Calculations on the (1 0 3) surface of CaF6Mn2 in P4_2/mnm with r2SCAN meta-GGA yield a surface energy of 0.6 J/m2. Calculations on the (010) surface of RhGa15Ge4Sb8Te4 in Cm with r2SCAN meta-GGA yield a surface energy of 0.6 J/m2. Calculations on the (11-20) surface of BaTaS3 in P63/mmc with r²SCAN+rVV10 yield a surface energy of 0.5 J/m2. Calculations on the (1 3 0) surface of NTi3Zn in Cmcm with r2SCAN meta-GGA yield a surface energy of 2.0 J/m2. With r2SCAN meta-GGA, we obtain for the (1 0 3) surface of Ge2LaPd2 in I4/mmm a surface energy of 1.0 J/m2. Calculations on the (10-11) surface of ScTi in P-6m2 with r²SCAN+rVV10 yield a surface energy of 1.6 J/m2. With r2SCAN meta-GGA, we obtain for the (100) surface of Rh3Cd2Sn in Cmmm a surface energy of 1.4 J/m2. Calculations on the (2 1 0) surface of BrMoS in F-43m with r2SCAN meta-GGA yield a surface energy of 0.5 J/m2. Calculations on the (1 0 2) surface of Ba3PdZn2 in Pnma with r2SCAN meta-GGA yield a surface energy of 0.4 J/m2. With r2SCAN meta-GGA, we obtain for the (0 0 1) surface of DyLaO3 in Pnma a surface energy of 1.2 J/m2. With r2SCAN meta-GGA, we obtain for the (0 1 0) surface of O2ZnZr4 in Cmcm a surface energy of 1.6 J/m2. Calculations on the (1 5 0) surface of Al2AuTh in Cmcm with r2SCAN meta-GGA yield a surface energy of 1.4 J/m2.